compound  system  functional  remark  result
bare W(110) slab  reaction Hf(OiPr)4 → Hf(OiPr)3* + OiPr* (Hf(OiPr)4 = tetraisopropoxohafnium) at a full inhibitor layer of (dimethylamino)trimethylsilane (bound by SiMe3(NMe2) → SiC5H14N* + ½ H2; 2.0 per nm²), surface cell area 1.48 nm²  rev-vdW-DF2//r²SCAN+rVV10  not checked against measurements; a product has no bond to the surface, and might desorb; the inhibitors move aside, over an unknown barrier  ΔE_rxn (separated reactants → adsorbed products) 1.26 eV
dissociation of adsorbed C2H6 into adsorbed C2H5 and H on Ru(0001)  -  RPBE//rev-vdW-DF2  not checked against measurements  ΔE_rxn (species adsorbed separately) 0.08 eV
hydroxylated α-cristobalite SiO2(101) with 4.9 single silanols per nm²  reaction O-Hf(NEtMe)3* + O → O-Hf(NEtMe)2(NMeCHMe)* + OH (hydrogen abstraction by a radical; following O-H* + Hf(NEtMe)4 → O-Hf(NEtMe)3* + HNEtMe; the grafted Hf is bonded to one O and one OH of the surface), 1.63 nm² supercell  RPBE//r²SCAN+rVV10  not checked against measurements  overall reaction energy, from separated reactants to separated products -0.83 eV
reaction Rh(Cp)* + O* → Rh(cyclo[CCHCHCHCH])* + OH* on Rh(211)  -  optB88-vdW//rev-vdW-DF2  this method puts whole depositions too far uphill  ΔE_rxn (species adsorbed separately) 0.11 eV
CCHCO* dissociation into CHC* and CO* on Mo(110)  -  r²SCAN+rVV10//rev-vdW-DF2  not checked against measurements  ΔE_rxn (species adsorbed separately) -0.70 eV
the reaction Ir(MeCp)* + O* → Ir* + cyclo[C(CH3)(O)CHCHCHCH]* on Ir(211)  -  rev-vdW-DF2  this method puts whole depositions too far uphill  ΔE_rxn (species adsorbed separately) 0.86 eV
Mo(HCl)(NH2)Cl3* → Mo(NH2)Cl3* + HCl* on the Mo/N-terminated β-Mo2N(001) surface  -  optB88-vdW//rev-vdW-DF2  this method puts whole depositions too far uphill  ΔE_rxn (species adsorbed separately) -0.06 eV
non-crystalline Al2O3  reaction Al-O + HCl → Al-Cl + H-O of one molecule with one Al-O bond, arithmetic mean across 3 typical bonds  r²SCAN+rVV10  this method missed its lab check on reaction energies; a learned potential made the glass; the search is unsure in glasses with a metal; many such bonds gave no path; at some sites the attacked bond doesn't fully break  reaction energy relative to the gas-phase molecule and the pristine glass (negative = exothermic) 2.62 eV
conversion of adsorbed Al(C2H5)3 and adsorbed RhCl3 into adsorbed Al(C2H5)3Cl and adsorbed RhCl2 on Al/Rh-terminated RhAl(110)  -  r²SCAN+rVV10//rev-vdW-DF2  this method puts whole depositions too far uphill  ΔE_rxn (species adsorbed separately) -0.19 eV
CH3CH2CH3_ads → CH3CH2CH2_ads + H_ads on aluminum-terminated Al3Ti(110)  -  optB88-vdW//rev-vdW-DF2  not checked against measurements  ΔE_rxn (species adsorbed separately) 0.53 eV
a-Si3N4 with 4.3 F/nm² and 4.3 NH/nm²  reaction N-H* + MoF6 → N-MoF5* + HF, surface cell area 1.16 nm²  HSE06-D3(BJ)//r²SCAN+rVV10  not checked against measurements; its edge-sharing tetrahedra may be unusually reactive; one patch of a glass that a learned potential made; the slab has a lower form  ΔE_rxn (separated reactants → adsorbed products) -0.61 eV; energy of the separated products relative to the separated reactants -0.22 eV; ΔE_des (gaseous product) 0.40 eV
bare Cu(111)  reaction [C2H5S]* + HfCp(NMe2)3 → NMe2* + [C2H5S]Hf(C5H5)(NMe2)2 (HfCp(NMe2)3 = (cyclopentadienyl)tris(dimethylamido)hafnium) at a full inhibitor layer of ethanethiol (bound by EtSH → C2H5S* + ½ H2; 6.1 per nm²), less one molecule per cell,, 1.48 nm² cell  r²SCAN+rVV10  not checked against measurements; the separated products may be too high  energy of the separated products relative to the separated reactants 1.23 eV
aminated monoclinic HfO2(001), with 3.8 bridging NH2 and 3.8 bridging OH per nm²  reaction O-H* + SiMe3(NMe2) → O-SiMe3* + HNMe2 (SiMe3(NMe2) = (dimethylamino)trimethylsilane), 1.06 nm² cell  r²SCAN+rVV10  not checked against measurements; the slab has a lower form  ΔE_rxn (separated reactants → adsorbed products) -0.12 eV; energy of the separated products relative to the separated reactants 0.29 eV; ΔE_des (gaseous product) 0.41 eV
the reaction Mo(N(CH3)2)4* → Mo(N(CH3)2)3* + N(CH3)2* on Si-terminated hexagonal MoSi2(10-11)  -  r²SCAN+rVV10//rev-vdW-DF2  this method puts whole depositions too far uphill  ΔE_rxn (species adsorbed separately) -1.71 eV